DFT results

With r2SCAN, we obtain for RbCaScF6 (Imma, orthorhombic) a formation energy of -3.94 eV per atom.
With r²SCAN+rVV10, we obtain for Ba2InZrTe5 (Cmc21, orthorhombic) a formation energy of -1.33 eV per atom.
Calculations on CaPt3Cu2 (P6/mmm, hexagonal) with r2SCAN yield a formation energy of -0.56 eV per atom.
Calculations on C12H10N2O5 (P-1) with r²SCAN+rVV10 yield a formation energy of -0.26 eV per atom.
With r²SCAN+rVV10, we obtain for Rb2PdBi2 (Cmcm) a formation energy of -0.46 eV per atom.
Calculations on PmHoO2Te (P21/m) with r2SCAN yield a formation energy of -3.25 eV per atom.
With r2SCAN, we obtain for NaCuZrSe3 (Pnma) a formation energy of -1.25 eV per atom.
Calculations on Ru2TiGa (P4/mmm, tetragonal) with r2SCAN yield a formation energy of -0.67 eV per atom.
With r2SCAN, we obtain for SrPtS3 (Pnma) a formation energy of -1.21 eV per atom.
With r2SCAN, we obtain for Fe2Ni2Ir (C2/m, monoclinic) a formation energy of -0.08 eV per atom.
Calculations on ZrPt2Zn2 (I4/mmm) with r2SCAN yield a formation energy of -0.74 eV per atom.
With r²SCAN+U, we obtain for Na2ZnNiF6 (P21/c, monoclinic) a formation energy of -2.69 eV per atom.
Calculations on TaTe2Br2 (C2/m) with r²SCAN+rVV10 yield a formation energy of -0.59 eV per atom.
Calculations on Mg3NiIn (C2/m, monoclinic) with r2SCAN yield a formation energy of -0.05 eV per atom.
With r2SCAN, we obtain for LaPt4Ag (F-43m) a formation energy of -0.79 eV per atom.
With r²SCAN+rVV10, we obtain for Tl3La3ZrS8 (R-3m, rhombohedral) a formation energy of -1.73 eV per atom.